Q: What does DFT-r2SCAN give for a Ga atom (bonded to 4 O; 3.07 Å from the defect) at an O vacancy (charge 0; the missing O was bonded to 2 In and 1 Ga; nearest metals Ga at 1.4 Å, In at 2.0 Å, In at 2.0 Å, Ga at 3.1 Å and Zn at 3.1 Å) in InGaZnO4 (amorphous, low density, 4.75 g/cm³) (remark: not checked against measurements; a learned potential made the glass; with the core hole its sign may differ)?
A: The initial-state contribution to the Ga 1s binding energy shift from the average over Ga atoms in the defect-free film is 0.08 eV and the Ga 1s binding energy shift in the initial-state approximation, relative to the same atom without the defect is -0.32 eV.

Task: estimate the DFT-r2SCAN result for Ta migration by the vacancy mechanism in RhSi (Pnma) (on Rh's site, paired with a vacancy of Rh, axes b < a < c) (remark: this method missed its lab check; may not be converged with the cell's size; an upper bound).
Answer: Q at fixed vacancy concentration 2.57 eV

Task: estimate the PBEsol ΔSCF on r²SCAN+rVV10 geometries result for a surface Hf atom (bonded to 6 O, and to O of the adsorbate; 1.0 Å below the adsorbate-free surface's top heavy atom) beside intact adsorbed hexafluoroacetylacetone (enol) on hydroxylated m-HfO2(001) slab with 7.6 bridge-bonded OH per nm² of surface (coverage 0.95 per nm²) (remark: its lab check passed, but had no case like this; at best metastable, as a reacted form is lower; less sure for a transition metal in a compound).
Answer: XPS chemical shift of Hf 4f7/2 from the substrate component -0.01 eV

Q: What does PBEsol ΔSCF on r²SCAN+rVV10 geometries give for a Cl atom (in Cl2OS; bonded to S; Cl-S 2.43 Å) of reacted SOCl2 (turned into CH3Cl2OS (with CH3 from the slab, on Si)) on TMS-functionalized α-cristobalite SiO2(101) with 2.4 O-TMS and 2.4 OH per nm² (coverage 0.61 per nm²) (remark: not checked against measurements; one of several forms of this termination; other products may be lower)?
A: The ΔBE(Cl 2p3/2) vs. Cl bonded to S in SOCl2(g) is -4.34 eV.

Q: What does rev-vdW-DF2 give for an ordered monolayer of the carboxylic acid C13H10O2 (R-COOH → RCOO* + H*, R = biphenyl-4-yl, H* on a surface anion) on bare AlN(10-10) surface (3.24 molecules per nm², 1 per cell)?
A: The average number of bonds to the surface is 2 per molecule and the mean bond length between adsorbate O and surface Al is 1.88 Å.

Task: estimate the PBEsol on HSE06 geometries result for a palladium atom occupying a germanium lattice site in rutile germania (#136) (charge -1, spin 1/2, about C2h symmetry).
Answer: spin population summed over all Ge atoms 0.04 electrons, spin population summed over all O atoms 0.37 electrons and spin population summed over all Pd atoms 0.60 electrons

Task: estimate the DFT-r2SCAN result for a carbon atom occupying an oxygen lattice site paired with a silicon atom occupying an aluminum lattice site in alpha-aluminum oxide (in its lowest form at each charge) (remark: not checked against measurements).
Answer: relaxation volume at charge +1, Fermi level at the top of the valence band 2.6 Å^3 and relaxation volume ΔV_rel of the +1 charge state, Fermi energy at the conduction band edge 10.6 Å^3

Q: What does CCSD(T)//ωB97X-D3(BJ) give for the gas-phase dissociation TaCl5(PH3) → TaCl5 + PH3 (remark: not checked against measurements)?
A: The bond strength (BDE, 0 K) is 0.64 eV.

Q: What does a mean-field microkinetic model on rev-vdW-DF2 (worse than guessing on published processes) give for thermal ALD of Cu on Cu(111) from Cu(P(CH3)3)Cp, then HCOOH (doses: 10 Pa for 2 s then 100 Pa for 10 s, with 5 s purges) (remark: this model missed its lab check; the precursor already loosens a ligand as it lands; the model has no sink for the precursor's carbon, so any that stays limits growth; no growth of Cu; that may be false, as this functional puts deposition too far uphill)?
A: The net Cu loading per cycle at T = 100 °C is 0.017 atoms/nm².

Q: What does DFT-HSE06 give for a substitutional bismuth dopant paired with a substitutional sulfur dopant in c-silicon (in its lowest form at each charge)?
A: The formation energy relative to the unstrained crystal at -1.5% hydrostatic volume strain, charge +1, Fermi energy at the valence band edge is 117 meV, the formation energy relative to the unstrained crystal at +1.5% hydrostatic volume strain, charge +1, Fermi energy at the valence band edge is -118 meV, the E_f(ε) − E_f(0) for charge state q = +1 with EF at the VBM, biaxial strain ε = -2% in the (001) plane, most favorable orientation is 260 meV, the E_f(ε) − E_f(0) for charge state q = +1 with EF at the VBM, biaxial strain ε = +2% in the (001) plane, most favorable orientation is -57 meV, the strain-induced shift in formation energy for the lowest-energy defect orientation, uniaxial stress along [110], -1% strain, q = +1, EF = E_VBM is 72 meV and the strain-induced shift in formation energy for the lowest-energy defect orientation, uniaxial stress along [110], +1% strain, q = +1, EF = E_VBM is -56 meV.

Task: estimate the DD-PBE0 on HSE06 geometries result for an aluminum atom occupying an yttrium lattice site paired with a nitrogen atom occupying an oxygen lattice site in cubic yttria (#206) (charge +2, spin 1/2, on the Y site with 6 O at a mean 2.28 Å, about C1 symmetry, nucleus: Y with 6 O at 2.19 to 2.54 Å, 3.47 Å from the atom with the most spin).
Answer: local spin population from Voronoi analysis 0.004 electrons

Q: What does RPBE//rev-vdW-DF2 give for the reaction N2H4* → NH2NH* + H* on Ru(0001) precovered with 5.9 Cl per nm² (1.02 nm² cell)?
A: The reaction barrier measured from the adsorbed reactant is 1.31 eV, the Ea,rev (from separately adsorbed products) is 1.17 eV and the coverage-induced shift of the transition-state energy from its clean-surface value, both relative to the gas phase is 0.29 eV.